compound & space group & theory & L* (CIELAB colour) & CIELAB a* (+ red, − green) & CIELAB b* & metric chroma C*_ab \\
\hline
EuCd2Sb2 & P-3m1, No. 164 & r²SCAN+rVV10 & 73 & -2 & -2 & 3 \\